| compound | space group | method | calculated VBM–CBM gap [eV] |
|---|---|---|---|
| AgS$_{4}$Ti$_{2}$ | Fd$\bar{3}$m, #227 | r²SCAN | 0.0 |